DFT results

compound; space group; system; theory; result
tin silicide (Sn2Si3); Imm2, #44; sheared by +1.5% between the [100] and [001] axes; PET-OMAD-S (machine-learned potential); "energy relative to the unstrained structure 0.664 meV atom⁻¹; shear stress τ 0.548 GPa"
Mo2S3Te; P3m1, #156; -; GW (G₀W₀@LDA); calculated smallest valence-to-conduction band gap at the same k-point 1.295 eV